Computed values

## C10H18Br2Sb4Te2Sn (P-1)
HSE06+D3(BJ) results
calculated band gap: 1.5 eV